AgHg(SO4)2 in C2/m, no. 12 by r2SCAN meta-GGA -> energy separation to the next valence band of the same spin 0.07 eV
AcCmZr2O7 in Imma, no. 74 by r2SCAN meta-GGA -> energy separation to the next valence band of the same spin 0.36 eV
Mg14CoAlO16 in P4/mmm, no. 123 by r2SCAN+U -> energy separation to the next valence band of the same spin 0.00 eV
Na3ScMo2O6 in C2/m by r2SCAN+U -> energy separation to the next valence band of the same spin 0.08 eV